Computed values

Formula  Functional  Remark  Calculated gap without tail states [eV]
amorphous Ga–As–Te–Se (10 at.% Ga, 40 at.% As, 5 at.% Te and 45 at.% Se)  r2SCAN+D3  a learned potential made the glass  1.48
amorphous Ge–Si–Se (18 at.% Ge, 6 at.% Si and 76 at.% Se)  HSE  a learned potential made the glass  2.45
amorphous Si20Ge7S73  HSE  a learned potential made the glass  3.67
amorphous arsenic-tellurium-selenium (60 at.% As, 20 at.% Te and 20 at.% Se)  HSE  a learned potential made the glass  1.67
amorphous Ga–Ge–Si–S (15 at.% Ga, 20 at.% Ge, 20 at.% Si and 45 at.% S)  HSE  a learned potential made the glass  2.17
amorphous As24Si20Ge11.5Se44.5  HSE  a learned potential made the glass  2.25
amorphous As–Se–S (29 at.% As, 45.4 at.% Se and 25.6 at.% S)  HSE  a learned potential made the glass  2.28
amorphous Ge–As–Te (15 at.% Ge, 44 at.% As and 41 at.% Te)  HSE  a learned potential made the glass  1.44
amorphous Ge25As10S65  r2SCAN+D3  a learned potential made the glass  2.34
amorphous Ge29Sb15S56  r2SCAN+D3  a learned potential made the glass  1.93
amorphous Ge–Si–S (5 at.% Ge, 20 at.% Si and 75 at.% S)  HSE  a learned potential made the glass  3.64
amorphous Ge–Si–As–S (18 at.% Ge, 14 at.% Si, 27 at.% As and 41 at.% S)  HSE  a learned potential made the glass  2.21
amorphous Ge–Te (35 at.% Ge and 65 at.% Te)  r2SCAN+D3  a learned potential made the glass  0.90
amorphous Ga–Ge–As–S (12 at.% Ga, 33 at.% Ge, 15 at.% As and 40 at.% S)  HSE  a learned potential made the glass  1.90